Compound & Case & Method & Remark & in-plane infrared intensity Ix + Iy per cell [km/mol] \\
\hline
α-cristobalite SiO2(101) surface with 4.9 single silanol groups per nm² & band of the torsion of OH bonded to Si (mixed with the Si-O stretch of OH bonded to Hf and Si; one mode per cell) at the reacting site after the step O-HfCl2(OH)* + H2O → O-HfCl(OH)2* + HCl (earlier: HfCl4 binds at O-H and loses Cl as HCl, then H2O replaces the grafted group's Cl with OH, releasing HCl), cell covering 1.6 square nanometres & PBEsol & not checked against measurements; the product may have lower forms; rough, from few k-points & 100 \\